Simulation summary

With DFT (PBEsol), we obtain for SnCuAg₂ [P3m1] a formation energy of 0.16 eV/atom.
With DFT (PBEsol), we obtain for Nb₂TaN₃ [R32] a shear modulus (Hill average) of 237.3 GPa, a Young's modulus (Hill average) of 579.5 GPa, an elastic constant C11 of 625.5 GPa, an elastic constant C12 of 219.4 GPa, an elastic constant C13 of 151.9 GPa and an elastic constant C33 of 825.5 GPa.